Crystal; Symmetry; System; Method; Remark; Result
ThNBr; #129; -0.5% equibiaxial strain in (001); HSE06 hybrid DFT; doubtful: it relaxed to a cell whose proportions differ from the given one's by over 8%; minimum optical phonon frequency ω_min at the Γ point (imaginary modes negative) 64.45 cm⁻¹
MgLaAgAu; #160; -; DFT (PBEsol); -; "minimum optical phonon frequency ω_min at the Γ point (imaginary modes negative) 79.78 cm⁻¹; ρph(300 K) in the ab plane 16.93 μΩ cm; phonon-limited electrical resistivity ρc at 300 K 37.41 μΩ cm; e-ph coupling constant 0.436; average distance an electron travels between collisions at 300 K 6.084 nm"
K3TaSeTe3; #160; +0.8% uniaxial strain parallel to [1-100]; DFT (PBEsol); -; minimum optical phonon frequency ω_min at the Γ point (imaginary modes negative) 45.37 cm⁻¹
In3GaAs4; P-4m2; +1.5% biaxial strain in the (110) plane; AM05; -; minimum optical phonon frequency ω_min at the Γ point (imaginary modes negative) 48.80 cm⁻¹
BeCdGe2As4; #82; +2% uniaxial strain parallel to [001]; r2SCAN meta-GGA; -; minimum optical phonon frequency ω_min at the Γ point (imaginary modes negative) 71.60 cm⁻¹
TaNiSi; #216; -2% equibiaxial strain in (001); HSE06 hybrid DFT; -; minimum optical phonon frequency ω_min at the Γ point (imaginary modes negative) 234.5 cm⁻¹
LiSrCuF6; P312; +1.5% uniaxial strain along [1-100]; r2SCAN meta-GGA; -; minimum optical phonon frequency ω_min at the Γ point (imaginary modes negative) 83.99 cm⁻¹
Cd5MgS4Se2; #25; -; r2SCAN meta-GGA; -; "minimum optical phonon frequency ω_min at the Γ point (imaginary modes negative) 32.27 cm⁻¹; direction-averaged optical dielectric constant 5.409; directionally averaged long-wavelength refractive index 2.326"
CuAlTe2; #122; -; PBEsol+D3; -; minimum optical phonon frequency ω_min at the Γ point (imaginary modes negative) 49.96 cm⁻¹
Hg3S2Te; Imm2; -; r2SCAN meta-GGA; -; minimum optical phonon frequency ω_min at the Γ point (imaginary modes negative) 17.55 cm⁻¹
Hf2PtSe3STe2; #8; +1% equibiaxial strain in (001); SevenNet-l3i5+D3(BJ) (machine-learned potential); -; minimum optical phonon frequency ω_min at the Γ point (imaginary modes negative) 37.13 cm⁻¹
TiV2Ga3; Cmmm; +2.4% uniaxial strain along [010], other dimensions held; HSE06 hybrid DFT; -; minimum optical phonon frequency ω_min at the Γ point (imaginary modes negative) 170.8 cm⁻¹
Pb2Ge2SeSTe2; #6; -; DFT (PBEsol); -; minimum optical phonon frequency ω_min at the Γ point (imaginary modes negative) -48.83 cm⁻¹
Ta2W2Ti; I4mm; -; MACE-MPA-0 (machine-learned potential); -; minimum optical phonon frequency ω_min at the Γ point (imaginary modes negative) 78.35 cm⁻¹
RbH; #194; -; AM05; -; "minimum optical phonon frequency ω_min at the Γ point (imaginary modes negative) 50.71 cm⁻¹; direction-averaged optical dielectric constant 2.880; directionally averaged long-wavelength refractive index 1.697; birefringence Δn (ne − no) 0.027"
Nb5Zn; #189; cell parameters taken from Zr5Zn; DFT (PBEsol); -; minimum optical phonon frequency ω_min at the Γ point (imaginary modes negative) -40.74 cm⁻¹
SnHg2ZnS4; I-42m; -; PET-OMAD-S (machine-learned potential); -; minimum optical phonon frequency ω_min at the Γ point (imaginary modes negative) 17.43 cm⁻¹
In2GaP3; #119; under 1 GPa pressure; DFT (PBEsol); -; "minimum optical phonon frequency ω_min at the Γ point (imaginary modes negative) 60.42 cm⁻¹; mean κ_lat (T = 300 K) 38.16 W/(m K); lattice thermal conductivity κ⊥ (normal to c) at 300 K 41.85 W/(m K); mean κ_lat of the monoisotopic crystal at T = 300 K 39.07 W/(m K)"
Sr2H3Br; #164; cell parameters taken from Ba2H3Br; HSE06 hybrid DFT; -; minimum optical phonon frequency ω_min at the Γ point (imaginary modes negative) 38.96 cm⁻¹
SnGe2Si3N8; #166; -; DFT-LDA; -; minimum optical phonon frequency ω_min at the Γ point (imaginary modes negative) 182.7 cm⁻¹
cubic LuH2; -; [001], [110] shear strain component = +4.5%; r2SCAN meta-GGA; -; "minimum optical phonon frequency ω_min at the Γ point (imaginary modes negative) 926.4 cm⁻¹; e-ph coupling constant 0.331; average distance an electron travels between collisions at 300 K 10.03 nm"
ScAgTe2; P-3m1; -; DFT (PBEsol); -; minimum optical phonon frequency ω_min at the Γ point (imaginary modes negative) 68.47 cm⁻¹
Ti4MoWAl6; #12; -; DFT (PBEsol); -; minimum optical phonon frequency ω_min at the Γ point (imaginary modes negative) 120.9 cm⁻¹
Mg5Y; Cmmm; +3.6% shear strain between [001] and [100]; DFT (PBEsol); -; minimum optical phonon frequency ω_min at the Γ point (imaginary modes negative) 137.1 cm⁻¹
GaAl2PAs2; #156; under 2 GPa pressure; r2SCAN meta-GGA; -; "minimum optical phonon frequency ω_min at the Γ point (imaginary modes negative) 64.30 cm⁻¹; mean κ_lat (T = 300 K) 39.96 W/(m K); lattice thermal conductivity κ⊥ (normal to c) at 300 K 45.44 W/(m K); lattice thermal conductivity κL along c at 300 K 29.00 W/(m K); mean κ_lat of the monoisotopic crystal at T = 300 K 40.49 W/(m K)"
ScAl2N3; #119; -; GAM; -; "minimum optical phonon frequency ω_min at the Γ point (imaginary modes negative) 187.6 cm⁻¹; direction-averaged optical dielectric constant 5.396; directionally averaged long-wavelength refractive index 2.323; birefringence Δn (ne − no) 0.034"
RbPbIrH6; #156; cell parameters taken from CsPbIrH6; r2SCAN meta-GGA; -; "minimum optical phonon frequency ω_min at the Γ point (imaginary modes negative) 57.61 cm⁻¹; direction-averaged optical dielectric constant 4.336; directionally averaged long-wavelength refractive index 2.082; birefringence Δn (ne − no) -0.509"
TiNi2; #63; -1% uniaxial strain parallel to [010]; DFT (PBEsol); -; minimum optical phonon frequency ω_min at the Γ point (imaginary modes negative) 121.8 cm⁻¹
ordered MnIn0.5Ga0.5; #123; cell parameters taken from Ti2InGa; PET-OMat-S (machine-learned potential); -; minimum optical phonon frequency ω_min at the Γ point (imaginary modes negative) 70.96 cm⁻¹
In4Al4PAs7; #160; -; r2SCAN meta-GGA; -; minimum optical phonon frequency ω_min at the Γ point (imaginary modes negative) 27.69 cm⁻¹
SrSc2O4; Fd-3m; -; r2SCAN meta-GGA; -; "minimum optical phonon frequency ω_min at the Γ point (imaginary modes negative) 151.3 cm⁻¹; mean κ_lat (T = 300 K) 7.694 W/(m K); mean κ_lat of the monoisotopic crystal at T = 300 K 7.707 W/(m K)"
Be2Al2Si2P5N; #1; -1.2% uniaxial strain parallel to [100]; r2SCAN meta-GGA; -; minimum optical phonon frequency ω_min at the Γ point (imaginary modes negative) 131.1 cm⁻¹